{"formula": "Sn3GeO5", "sg": "P21, No. 4", "case": "free holes", "xc": "HSE06 + spin-orbit coupling", "Seebeck coefficient at 600 K and a carrier concentration of 1e+18 cm⁻³ [μV/K]": 571, "Seebeck coefficient at 600 K and a carrier concentration of 1e+19 cm⁻³ [μV/K]": 374, "Seebeck coefficient at 600 K and a carrier concentration of 1e+20 cm⁻³ [μV/K]": 192, "Seebeck coefficient at 600 K and a carrier concentration of 1e+21 cm⁻³ [μV/K]": 66}
{"formula": "MgCuO2", "sg": "I41/amd, No. 141", "case": "at 300 K", "xc": "DFT-r2SCAN", "median free path of the heat carriers [nm]": 61, "thermal-conductivity-weighted median phonon group velocity [km/s]": 3.6, "median lifetime of the phonons responsible for heat conduction [ps]": 16}